DFT (PBE) run on MgLiH₃ [R3c] finished: calculated E_gap = 4.0 eV
HSE06@PBE run on tantalum pentoxide(001) surface [C2/m], 6.9 Å slab finished: calculated E_gap = 4.6 eV; vs lab value: bulk Ta2O5 (phase not stated): band gap = 4.0 eV (approximate)
DFT-LDA run on aluminum chloride [C2/m], free-standing 2D crystal, 1 monolayer finished: calculated E_gap = 5.3 eV
HSE06@PBE run on indium(I) chloride [P2₁/m] finished: calculated E_gap = 1.8 eV